Computed values

compound	space group	case	functional	remark	result	expt.
BaPtN	P4_2/mmc	-	r²SCAN	-	density of states within about 0.2 eV of the Fermi level 0.283 states/eV per atom	-
In5GaAl2Sb8	Cm	-	PBEsol	-	calculated band gap 0.0 eV	-
TlOBr	Pmmn	-	GW (G0W0@PBEsol)	-	calculated smallest direct gap 1.606 eV	-
TaPd7	I4/mmm	-	mBEEF	doubtful: it includes the strain energy of another functional's geometry	energy of formation -0.3 eV/atom	-
Ta2Co6B	Fm-3m	FM spin arrangement	r²SCAN	-	net moment 0.1 μB/atom	-
ScSF	P6_3/mmc	-	LDA	-	volume 14 Å³/atom	-
Ag2Se3	Immm	-	HSE06	-	density of states within about 0.2 eV of the Fermi level 0.205 states/eV per atom	-
ordered GaP0.2As0.8	R-3m	-	PET-OMAD-S (machine-learned potential)	without LO-TO splitting	top optical phonon 198 cm-1	-
CaAgPb2	P4/nmm	-	HSE06	-	elastic constant C44 7.65 GPa; Poisson's ratio (Hill average) 0.379; longitudinal speed of sound in a polycrystal 2.557 km/s; transverse speed of sound in a polycrystal 1.128 km/s; elastic Debye temperature 126.4 K	-
BaPdAs	P-6m2	-	SOGGA	-	volume 25 Å³/atom	-
RuRhNi2Cu8	I4/mmm	-	LDA	doubtful	net moment 0.0 μB/atom	-
MnAl	Pm-3m	-	r2SCAN-L	-	density of states within about 0.2 eV of the Fermi level 0.997 states/eV per atom; mean Fermi velocity 2.699 10⁵ m/s; spin polarisation near the Fermi level -78.41 %; largest spin moment on one atom 1.992 μB	MnAl (τ, P4/mmm): ordered moment = 1.94 μB (for Mn)
LaIrSi2	Cmcm	-	optB86b-vdW	-	density of states within about 0.2 eV of the Fermi level 0.543 states/eV per atom	-
Fe2Al	P-3m1	-	r²SCAN	-	lattice constant a 4.086 Å; lattice constant c 2.557 Å; density 6.230 g/cm³; mean distance to the nearest neighbour 2.477 Å	-
CH4N2Te	P2_1/c	-	r2SCAN-L	-	calculated smallest direct gap 3.231 eV	-
Ca8Zn6CdSn	Cmmm	-	PBEsol	-	energy of formation -0.3 eV/atom	-
CoNi2Sb8	P-1	-	HSE06	-	volume 22 Å³/atom	-
Po3AsP	P2/c	-	PET-MAD-S 1.6+D3(BJ) (machine-learned potential)	-	volume 30 Å³/atom	-
SrPdP6	C2/m	-	PET-OMat-S (machine-learned potential)	-	lowest optical phonon at the zone centre (negative if imaginary) 37.37 cm⁻¹	-
NbSn2S6	P-31m	-	r2SCAN+rVV10	-	volume 23 Å³/atom	-
CdSnSTe	Cm	3 GPa	r²SCAN	-	volume 25 Å³/atom	-
LuInCl6	C2/m	-	PET-MAD-S 1.6+D3(BJ) (machine-learned potential)	-	volume 27 Å³/atom	-
Zr2Co2Cu	Immm	-	r²SCAN	-	volume 15 Å³/atom	-
Cd5Zn2S6Se	R3m	-	PET-OMAD-S (machine-learned potential)	-	energy of formation -0.7 eV/atom	-